Simulation summary

| crystal | space group | case | theory | remark | heat of formation [eV atom⁻¹] | experiment |
|---|---|---|---|---|---|---|
| titanium dioxide-II | Pbcn | - | GGA-PBE | - | -3.04 | TiO2 (phase not stated): formation enthalpy -944.7 kJ/mol (298 K) |
| SnGeBi2Sb2Te8 | C2/m | - | LDA | doubtful: it includes the strain energy of another functional's geometry | -0.02 | - |
| NbTiS4 | Pmn2_1 | - | r²SCAN | - | -1.24 | - |
| In3Sb2P | I-4m2 | - | PBE+D3(BJ) | - | -0.03 | - |
| Ge2Sb4Se3Te5 | Cm | - | rev-vdW-DF2 | - | -0.15 | - |
| In4Sb3As | P-43m | - | revPBE+D3(BJ) | doubtful: it includes the strain energy of another functional's geometry | -0.01 | - |
| Al3GaP2As2 | Fmm2 | - | r²SCAN+D3(BJ) | doubtful: it includes the strain energy of another functional's geometry | -0.61 | - |
| Sb4Se3Te2S | Pm | - | PBE+D3(BJ) | - | -0.21 | - |
| Ni5AgIn6 | Pmmm | - | GGA-PBE | - | -0.14 | - |
| NbSnS4 | P2/m | ultrathin sheet, 1-layer-thick film | LDA | doubtful: it includes the strain energy of another functional's geometry | -0.70 | - |
| Hf3S5Te | R3 | - | LDA | doubtful: it includes the strain energy of another functional's geometry | -1.53 | - |
| Mg2Cd2CaZnO6 | Cm | - | r²SCAN | - | -2.09 | - |
| Al6P2As3Sb | Cm | - | SCAN | doubtful: it includes the strain energy of another functional's geometry | -0.54 | - |
| KNaAu4 | P6_3mc | - | GGA-PBEsol | doubtful: it includes the strain energy of another functional's geometry | -0.24 | - |
| BaNi2Bi2O8 | R-3 | - | r²SCAN | doubtful: it includes the strain energy of another functional's geometry | -1.25 | - |
| AuHg3S2 | Pmma | - | MACE-MPA-0 (machine-learned potential) | doubtful: it includes the strain energy of another functional's geometry | 0.06 | - |